Calculations on the 180° wall between polar domains on the (101̄0) plane of wurtzite SiC (the zigzag inversion boundary IDB*, at -2% biaxial strain across the polar axis) with r2SCAN+rVV10 yield an average silicon bond length within a domain of 1.862 Å, an average length of the bonds formed by Si at the domain boundary of 1.852 Å and an average bond distance around Si in the transition state of domain-wall migration of 1.841 Å.